Crystal & Symmetry & Functional & Formation energy [eV per atom] \\
\hline
HgZn$_5$STe$_5$ & #156 & DFT (PBEsol) & -0.37 \\